First-principles data

scalar-relativistic r2SCAN run on isolated system of one neutral iron atom and one neutral niobium atom, lowest electronic state found, classical scattering, repulsive part of the potential, Fe projectile on a stationary Nb target, lab-frame energy (remark: not checked against measurements) finished: nuclear stopping cross-section εn at an incident energy of 160 eV = 263 eV Å², nuclear stopping cross-section εn at an incident energy of 480 eV = 520 eV Å², nuclear stopping cross-section εn at an incident energy of 1601 eV = 1010 eV Å², nuclear stopping cross-section εn at an incident energy of 4803 eV = 1590 eV Å²
scalar-relativistic r2SCAN run on isolated system of one neutral sulfur atom and one neutral rhodium atom, lowest electronic state found, classical scattering, repulsive part of the potential, S projectile on a stationary Rh target, lab-frame energy (remark: not checked against measurements) finished: nuclear stopping cross-section εn at an incident energy of 131 eV = 171 eV Å², nuclear stopping cross-section εn at an incident energy of 393 eV = 330 eV Å², nuclear stopping cross-section εn at an incident energy of 1312 eV = 576 eV Å², nuclear stopping cross-section εn at an incident energy of 3935 eV = 839 eV Å²
scalar-relativistic r2SCAN run on an isolated pair of neutral F and Pt atoms, lowest electronic state found, classical scattering by the repulsive part of the potential, F striking Pt at rest, by laboratory energy (remark: not checked against measurements) finished: nuclear stopping cross-section εn at an incident energy of 110 eV = 54.9 eV Å², nuclear stopping cross-section εn at an incident energy of 329 eV = 102 eV Å², nuclear stopping cross-section εn at an incident energy of 1097 eV = 180 eV Å², nuclear stopping cross-section εn at an incident energy of 3292 eV = 268 eV Å²
scalar-relativistic r2SCAN run on an isolated pair of neutral B and Re atoms, lowest electronic state found, classical scattering by the repulsive part of the potential, Re striking B at rest, by laboratory energy (remark: not checked against measurements) finished: nuclear stopping cross-section εn at an incident energy of 1823 eV = 475 eV Å², nuclear stopping cross-section εn at an incident energy of 5468 eV = 837 eV Å², nuclear stopping cross-section εn at an incident energy of 18225 eV = 1350 eV Å², nuclear stopping cross-section εn at an incident energy of 54676 eV = 1850 eV Å²
scalar-relativistic r2SCAN run on isolated system of one neutral iron atom and one neutral mercury atom, lowest electronic state found, classical scattering, repulsive part of the potential, Fe projectile on a stationary Hg target, lab-frame energy (remark: not checked against measurements) finished: nuclear stopping cross-section εn at an incident energy of 128 eV = 201 eV Å², nuclear stopping cross-section εn at an incident energy of 384 eV = 376 eV Å², nuclear stopping cross-section εn at an incident energy of 1278 eV = 706 eV Å², nuclear stopping cross-section εn at an incident energy of 3835 eV = 1180 eV Å²
scalar-relativistic r2SCAN run on an isolated pair of neutral Cl and Bi atoms, lowest electronic state found, classical scattering by the repulsive part of the potential, Cl striking Bi at rest, by laboratory energy (remark: not checked against measurements) finished: nuclear stopping cross-section εn at an incident energy of 117 eV = 140 eV Å², nuclear stopping cross-section εn at an incident energy of 351 eV = 255 eV Å², nuclear stopping cross-section εn at an incident energy of 1170 eV = 450 eV Å², nuclear stopping cross-section εn at an incident energy of 3509 eV = 685 eV Å²
scalar-relativistic r2SCAN run on an isolated pair of neutral Zr and In atoms, lowest electronic state found, classical scattering by the repulsive part of the potential, In striking Zr at rest, by laboratory energy (remark: not checked against measurements) finished: nuclear stopping cross-section εn at an incident energy of 226 eV = 585 eV Å², nuclear stopping cross-section εn at an incident energy of 678 eV = 1090 eV Å², nuclear stopping cross-section εn at an incident energy of 2259 eV = 2040 eV Å², nuclear stopping cross-section εn at an incident energy of 6776 eV = 3280 eV Å²
scalar-relativistic r2SCAN run on isolated system of one neutral krypton atom and one neutral platinum atom, lowest electronic state found, classical scattering, repulsive part of the potential, Kr projectile on a stationary Pt target, lab-frame energy (remark: not checked against measurements) finished: nuclear stopping cross-section εn at an incident energy of 143 eV = 298 eV Å², nuclear stopping cross-section εn at an incident energy of 429 eV = 588 eV Å², nuclear stopping cross-section εn at an incident energy of 1430 eV = 1130 eV Å², nuclear stopping cross-section εn at an incident energy of 4289 eV = 1870 eV Å²
scalar-relativistic r2SCAN run on free pair of neutral chromium atoms, lowest electronic state found, classical scattering by the repulsive part of the potential, Cr striking Cr at rest, by laboratory energy (remark: not checked against measurements) finished: nuclear stopping cross-section εn at an incident energy of 200 eV = 274 eV Å², nuclear stopping cross-section εn at an incident energy of 600 eV = 525 eV Å², nuclear stopping cross-section εn at an incident energy of 2000 eV = 987 eV Å², nuclear stopping cross-section εn at an incident energy of 6000 eV = 1500 eV Å²
scalar-relativistic r2SCAN run on an isolated pair of neutral Na and Ca atoms, lowest electronic state found, classical scattering by the repulsive part of the potential, Na striking Ca at rest, by laboratory energy (remark: not checked against measurements) finished: nuclear stopping cross-section εn at an incident energy of 157 eV = 215 eV Å², nuclear stopping cross-section εn at an incident energy of 472 eV = 327 eV Å², nuclear stopping cross-section εn at an incident energy of 1574 eV = 501 eV Å², nuclear stopping cross-section εn at an incident energy of 4721 eV = 623 eV Å²
scalar-relativistic r2SCAN run on isolated system of one neutral tungsten atom and one neutral lead atom, lowest electronic state found, classical scattering, repulsive part of the potential, Pb projectile on a stationary W target, lab-frame energy (remark: not checked against measurements) finished: nuclear stopping cross-section εn at an incident energy of 213 eV = 637 eV Å², nuclear stopping cross-section εn at an incident energy of 638 eV = 1250 eV Å², nuclear stopping cross-section εn at an incident energy of 2127 eV = 2440 eV Å², nuclear stopping cross-section εn at an incident energy of 6381 eV = 4260 eV Å²
scalar-relativistic r2SCAN run on isolated system of one neutral silicon atom and one neutral cobalt atom, lowest electronic state found, classical scattering, repulsive part of the potential, Si projectile on a stationary Co target, lab-frame energy (remark: not checked against measurements) finished: nuclear stopping cross-section εn at an incident energy of 148 eV = 181 eV Å², nuclear stopping cross-section εn at an incident energy of 443 eV = 334 eV Å², nuclear stopping cross-section εn at an incident energy of 1477 eV = 548 eV Å², nuclear stopping cross-section εn at an incident energy of 4430 eV = 758 eV Å²
scalar-relativistic r2SCAN run on an isolated pair of neutral Tc and Pd atoms, lowest electronic state found, classical scattering by the repulsive part of the potential, Tc striking Pd at rest, by laboratory energy (remark: not checked against measurements) finished: nuclear stopping cross-section εn at an incident energy of 192 eV = 440 eV Å², nuclear stopping cross-section εn at an incident energy of 576 eV = 877 eV Å², nuclear stopping cross-section εn at an incident energy of 1920 eV = 1720 eV Å², nuclear stopping cross-section εn at an incident energy of 5760 eV = 2820 eV Å²
scalar-relativistic r2SCAN run on isolated system of one neutral oxygen atom and one neutral yttrium atom, lowest electronic state found, classical scattering, repulsive part of the potential, O projectile on a stationary Y target, lab-frame energy (remark: not checked against measurements) finished: nuclear stopping cross-section εn at an incident energy of 118 eV = 78.6 eV Å², nuclear stopping cross-section εn at an incident energy of 354 eV = 146 eV Å², nuclear stopping cross-section εn at an incident energy of 1180 eV = 238 eV Å², nuclear stopping cross-section εn at an incident energy of 3540 eV = 317 eV Å²
scalar-relativistic r2SCAN run on isolated system of one neutral titanium atom and one neutral ruthenium atom, lowest electronic state found, classical scattering, repulsive part of the potential, Ru projectile on a stationary Ti target, lab-frame energy (remark: not checked against measurements) finished: nuclear stopping cross-section εn at an incident energy of 311 eV = 481 eV Å², nuclear stopping cross-section εn at an incident energy of 933 eV = 952 eV Å², nuclear stopping cross-section εn at an incident energy of 3111 eV = 1820 eV Å², nuclear stopping cross-section εn at an incident energy of 9334 eV = 2780 eV Å²
scalar-relativistic r2SCAN run on isolated system of one neutral gold atom and one neutral bismuth atom, lowest electronic state found, classical scattering, repulsive part of the potential, Au projectile on a stationary Bi target, lab-frame energy (remark: not checked against measurements) finished: nuclear stopping cross-section εn at an incident energy of 194 eV = 605 eV Å², nuclear stopping cross-section εn at an incident energy of 583 eV = 1220 eV Å², nuclear stopping cross-section εn at an incident energy of 1943 eV = 2400 eV Å², nuclear stopping cross-section εn at an incident energy of 5828 eV = 4150 eV Å²